Cd₂Hg₂ZnTe₅ (#160); r2SCAN+D3(BJ)-ATM+SOC; enthalpy of formation: -0.4 eV per atom
CuAl2-type In₂Cu (#140); HSE; near-Fermi-level density of states (DOS, window half-width ≈ 0.2 eV): 0.277 states/eV per atom
BiRhI₆ (#5), -0.75% axial strain in the [100] direction; rVV10 (remark: without LO-TO splitting); maximum zone-center phonon frequency (no LO-TO splitting): 188 cm-1
In₅AlP₃As₃ (#156); TASK; CBM effective mass: 0.10 m_e
Y₂C₃N₆ (#12), (001) biaxial strain, ε = -1.2%; r²SCAN (remark: without LO-TO splitting); maximum zone-center phonon frequency (no LO-TO splitting): 2114 cm-1
NaMgBN₂ (#119); LDA; volume: 14 A^3/atom
PdNi₃Si₄ (#38), (100) biaxial strain, ε = -2%; GGA-PBEsol; volume: 12 A^3/atom
NbIr₂Cu (#123); HISS; volume: 14 A^3/atom
NaLi₃Zr₂Se₆ (#5); r²SCAN; average bond length from Na to its 6 closest atoms: 2.881 Å; average bond length from Li to its 6 closest atoms: 2.821 Å
Na₂CsNbO₄ (#121), (001) biaxial strain, ε = -2%; BLYP+D3(BJ) (remark: without LO-TO splitting); maximum zone-center phonon frequency (no LO-TO splitting): 795 cm-1
SrCa4Bi2O2 (Pmm2); HSE; calculated band-gap energy: 1.2 eV
CaMg2Ag4 (I4/mmm); HSE; volume: 21 A^3/atom